Computed values

[r²SCAN] copper metasilicate [Pnma]: mass density = 4.51 g/cm^3, decomposition energy ΔE_d (compound minus competing phases) = 109 meV atom⁻¹, crystal binding energy relative to isolated atoms = 5.43 eV/atom
[r²SCAN] Al3C3U [P63/mmc]: mass density = 6.73 g/cm^3, decomposition energy ΔE_d (compound minus competing phases) = -50 meV atom⁻¹, crystal binding energy relative to isolated atoms = 5.91 eV/atom, DOS(E_F) = 0.18 per eV per atom
[r²SCAN] BaGe4LuRu4 [P4/mmm]: mass density = 8.66 g/cm^3, crystal binding energy relative to isolated atoms = 5.28 eV/atom, DOS(E_F) = 0.417 per eV per atom
[r²SCAN] HfO2 [C2/m]: mass density = 6.75 g/cm^3, decomposition energy ΔE_d (compound minus competing phases) = 178 meV atom⁻¹, crystal binding energy relative to isolated atoms = 7.64 eV/atom; vs expt.: HfO2 (monoclinic, P21/c): cohesive energy 7.6959 eV per atom (0 K); HfO2 (tetragonal, P42/nmc): density 10 g/cm³ (high-temperature form)
[GGA-PBEsol] H3Ti2 [P-4m2]: mass density = 4.04 g/cm^3, DOS(E_F) = 0.42 per eV per atom
[r²SCAN+U] CoF6Ni [R-3]: mass density = 4.39 g/cm^3, decomposition energy ΔE_d (compound minus competing phases) = 28 meV atom⁻¹
[r²SCAN] BeH2 [I-42d]: mass density = 0.76 g/cm^3, crystal binding energy relative to isolated atoms = 2.91 eV/atom; vs expt.: BeH2 (amorphous): density 0.65 g/cm³ (298 K)
[optB86b-vdW] Se3Ta2Te [P63mc]: mass density = 8.77 g/cm^3, decomposition energy ΔE_d (compound minus competing phases) = 19 meV atom⁻¹, DOS(E_F) = 1.01 per eV per atom
[r²SCAN] SrRuZn2 [R-3m], no spin: mass density = 6.89 g/cm^3, crystal binding energy relative to isolated atoms = 2.86 eV/atom, DOS(E_F) = 0.34 per eV per atom
[r²SCAN+U] SrMnO3 [R-3m]: mass density = 5.33 g/cm^3, decomposition energy ΔE_d (compound minus competing phases) = 16 meV atom⁻¹
[r²SCAN+rVV10] thallium(I) chloride [P63/mmc]: mass density = 5.02 g/cm^3, crystal binding energy relative to isolated atoms = 2.91 eV/atom; vs expt.: TlCl (Pm-3m): density 7.0183 g/cm³, cohesive energy 2.6 eV per atom
[r²SCAN] DyGe2Pt [Immm]: mass density = 10.86 g/cm^3, decomposition energy ΔE_d (compound minus competing phases) = -9 meV atom⁻¹, DOS(E_F) = 0.26 per eV per atom
[r²SCAN] SrNi2PtO6 [C2]: mass density = 6.30 g/cm^3, decomposition energy ΔE_d (compound minus competing phases) = 2 meV atom⁻¹, crystal binding energy relative to isolated atoms = 4.80 eV/atom
[r²SCAN] AlO2Pt3 [P-3m1]: mass density = 14.80 g/cm^3, decomposition energy ΔE_d (compound minus competing phases) = 95 meV atom⁻¹, crystal binding energy relative to isolated atoms = 5.76 eV/atom, DOS(E_F) = 0.47 per eV per atom
[GGA-PBE] delafossite AgO2Sc: mass density = 5.44 g/cm^3, decomposition energy ΔE_d (compound minus competing phases) = -25 meV atom⁻¹, crystal binding energy relative to isolated atoms = 5.50 eV/atom
[r²SCAN+U] Fe3O8Zn3 [C2/m]: mass density = 5.45 g/cm^3, decomposition energy ΔE_d (compound minus competing phases) = 37 meV atom⁻¹, DOS(E_F) = 0.19 per eV per atom